DFT results

1. Hf2Se3Te [C2/m], Vac_Se⁰ defect (site 2 of 3), 24-atom supercell, elemental reference states: rVV10 defect formation energy 3.89 eV
2. S7SeTaW3 [Pm], Se_W⁰ defect (next to 5 S and 1 Se), 24-atom supercell, elemental reference states: r2SCAN+D3(BJ) defect formation energy 6.01 eV
3. LiTaRuSi [F-43m], neutral Si vacancy, 32-atom cell, from the pure elements: TM (remark: doubtful: the cell isn't fully relaxed) defect formation energy 5.42 eV
4. AlGaIn6N8 [Cm], Vac_In⁰ defect (site 2 of 6), 32-atom supercell, elemental reference states: r2SCAN+D4 defect formation energy 6.26 eV